Computed values

| formula | case | method | remark | result |
|---|---|---|---|---|
| *CH3NHC → *CH3NC + *H over Ru(0001) | - | harmonic transition-state theory on optB88-vdW//rev-vdW-DF2 | the same calculation in rev-vdW-DF2 missed its lab check on barriers | decadic logarithm of the forward rate coefficient in s⁻¹ at 200 °C 3.0; decadic logarithm of the forward rate coefficient in s⁻¹ at 300 °C 4.8; decadic logarithm of the forward rate coefficient in s⁻¹ at 400 °C 6.2; log10 of the reverse rate constant in s⁻¹ at 300 °C, per site at unit coverages 4.2 |
| *MoO(OH)Cl2 → *MoO2Cl2 + *H over Mo(321) | - | harmonic transition-state theory on optB88-vdW//rev-vdW-DF2 | the same calculation in rev-vdW-DF2 missed its lab check on barriers | decadic logarithm of the forward rate coefficient in s⁻¹ at 200 °C 5.6; decadic logarithm of the forward rate coefficient in s⁻¹ at 300 °C 6.9; decadic logarithm of the forward rate coefficient in s⁻¹ at 400 °C 7.8; log10 of the reverse rate constant in s⁻¹ at 300 °C, per site at unit coverages -1.3 |
| splitting of Al(C2H5)2* into Al(C2H5)* + C2H5* on the mixed aluminum/scandium-terminated Al3Sc(111) surface | - | harmonic transition-state theory on optB88-vdW//rev-vdW-DF2 | the same calculation in rev-vdW-DF2 missed its lab check on barriers | decadic logarithm of the forward rate coefficient in s⁻¹ at 200 °C 3.4; decadic logarithm of the forward rate coefficient in s⁻¹ at 300 °C 4.9; decadic logarithm of the forward rate coefficient in s⁻¹ at 400 °C 6.0; log10 of the reverse rate constant in s⁻¹ at 300 °C, per site at unit coverages 6.0 |
| the reaction Al(CH3)3Cl* + Rh(PF3)2* → Rh(CH3)(PF3)2* + Al(CH3)2Cl* on Rh(111) | - | harmonic transition-state theory on r2SCAN+rVV10//rev-vdW-DF2 | the same calculation in rev-vdW-DF2 missed its lab check on barriers; a pose with a barely broken bond is lower; a lower path, on which other bonds change too, may exist; only an estimate, as no saddle converged; the slab's lower magnetic state isn't used | log10 of the forward rate coefficient in s⁻¹ per surface site at 200 °C, for unit coverages of the reactants 10.4; log10 of the forward rate coefficient in s⁻¹ per surface site at 300 °C, for unit coverages of the reactants 10.5; log10 of the forward rate coefficient in s⁻¹ per surface site at 400 °C, for unit coverages of the reactants 10.7 |
| the reaction H2O* + Cl* → HCl* + OH* on Si-terminated tetragonal WSi2(112) | - | harmonic transition-state theory on optB88-vdW//rev-vdW-DF2 | the same calculation in rev-vdW-DF2 missed its lab check on barriers; a lower minimum lies just before the saddle | log10 of the forward rate coefficient in s⁻¹ per surface site at 200 °C, for unit coverages of the reactants 10.4; log10 of the forward rate coefficient in s⁻¹ per surface site at 300 °C, for unit coverages of the reactants 10.6; log10 of the forward rate coefficient in s⁻¹ per surface site at 400 °C, for unit coverages of the reactants 10.8 |
| *CH2C(O)CH2O → *CH2C(O)CHO + *H over Cu(111) | - | harmonic transition-state theory on r2SCAN+rVV10//rev-vdW-DF2 | the same calculation in rev-vdW-DF2 missed its lab check on barriers | decadic logarithm of the forward rate coefficient in s⁻¹ at 200 °C 3.7; decadic logarithm of the forward rate coefficient in s⁻¹ at 300 °C 5.4; decadic logarithm of the forward rate coefficient in s⁻¹ at 400 °C 6.6; log10 of the reverse rate constant in s⁻¹ at 300 °C, per site at unit coverages 7.9 |
| the reaction Ir(cyclo[C(CH2)CHCHCHCH])* → Ir* + cyclo[C(CH2)CHCHCHCH]* on Ir(211) | - | harmonic transition-state theory on rev-vdW-DF2 | this method missed its lab check on barriers | decadic logarithm of the forward rate coefficient in s⁻¹ at 200 °C 2.3; decadic logarithm of the forward rate coefficient in s⁻¹ at 300 °C 4.2; decadic logarithm of the forward rate coefficient in s⁻¹ at 400 °C 5.6; log10 of the reverse rate constant in s⁻¹ at 300 °C, per site at unit coverages 7.9 |
| reaction Al(CH3CH(CH2)CH3)2(iPr-amd)* → Al(CH3CH(CH2)CH3)2* + iPr-amd* on Al/Ni-terminated NiAl(110) | iPr-amd: N,N'-diisopropylacetamidinate | harmonic transition-state theory on optB88-vdW//rev-vdW-DF2 | the same calculation in rev-vdW-DF2 missed its lab check on barriers; a much lower path may exist; only an estimate, as no saddle converged | decadic logarithm of the forward rate coefficient in s⁻¹ at 200 °C -5.1; decadic logarithm of the forward rate coefficient in s⁻¹ at 300 °C -2.3; decadic logarithm of the forward rate coefficient in s⁻¹ at 400 °C -0.3; log10 of the reverse rate constant in s⁻¹ at 300 °C, per site at unit coverages -4.3; log10 of the probability of reaction per surface impingement from the gas at 300 °C -9.9 |
| reaction Mo(C6H6)* → Mo(cyclo[CCHCHCHCHCH])* + H* on Mo/N-terminated β-Mo2N(001) | - | harmonic transition-state theory on RPBE//rev-vdW-DF2 | - | decadic logarithm of the forward rate coefficient in s⁻¹ at 200 °C 3.1; decadic logarithm of the forward rate coefficient in s⁻¹ at 300 °C 4.6; decadic logarithm of the forward rate coefficient in s⁻¹ at 400 °C 5.8; log10 of the reverse rate constant in s⁻¹ at 300 °C, per site at unit coverages 7.1 |
| the reaction Ni(Me-amd)2* → Ni(Me-amd)* + Me-amd* on Si-terminated NiSi2(111) | Me-amd: N,N'-dimethylacetamidinate | harmonic transition-state theory on optB88-vdW//rev-vdW-DF2 | the same calculation in rev-vdW-DF2 missed its lab check on barriers | decadic logarithm of the forward rate coefficient in s⁻¹ at 200 °C 7.2; decadic logarithm of the forward rate coefficient in s⁻¹ at 300 °C 8.3; decadic logarithm of the forward rate coefficient in s⁻¹ at 400 °C 9.0; log10 of the reverse rate constant in s⁻¹ at 300 °C, per site at unit coverages 0.4; log10 of the probability of reaction per surface impingement from the gas at 300 °C 0.0 |
| decomposition of adsorbed SiClF to adsorbed SiCl and adsorbed F on the silicon-terminated (10-11) face of hexagonal MoSi2 | - | harmonic transition-state theory on r2SCAN+rVV10//rev-vdW-DF2 | the same calculation in rev-vdW-DF2 missed its lab check on barriers | decadic logarithm of the forward rate coefficient in s⁻¹ at 200 °C 8.3; decadic logarithm of the forward rate coefficient in s⁻¹ at 300 °C 9.0; decadic logarithm of the forward rate coefficient in s⁻¹ at 400 °C 9.5; log10 of the reverse rate constant in s⁻¹ at 300 °C, per site at unit coverages 8.3 |